With r2SCAN+rVV10, we obtain for Eu2(C4O4)2(C2O4)·4H2O in P21/c a magnetic moment at the Eu site of 6.10 Bohr magnetons. With r2SCAN+U, we obtain for Cs2Cu3NiF10 (cesium copper nickel fluoride) in P-1 a magnetic moment at the Ni site of -1.72 Bohr magnetons. With r2SCAN meta-GGA, we obtain for V4CrMn5 intermetallic in P4/mmm a magnetic moment at the Cr site of -2.96 Bohr magnetons. With r2SCAN+U, we obtain for La5W2O12 (lanthanum tungsten oxide) in C2/m a magnetic moment at the W site of 0.19 Bohr magnetons. With r2SCAN+U, we obtain for Cs3VF6 (cesium vanadium fluoride) in P2_1/c a magnetic moment at the V site of 1.55 Bohr magnetons. Calculations on C6H6Br2Cl2CuN4 in P2_1/c with r2SCAN+rVV10 yield a magnetic moment at the Cu site of 0.63 Bohr magnetons and a magnetic moment at the Cl site of 0.09 Bohr magnetons. Calculations on RaEuHfZrO6 in F-43m with r2SCAN meta-GGA yield a magnetic moment at the Eu site of 6.89 Bohr magnetons. With r2SCAN meta-GGA, we obtain for CaY5Mg4 intermetallic in P4/mmm a magnetic moment at the Ca site of 0.04 Bohr magnetons.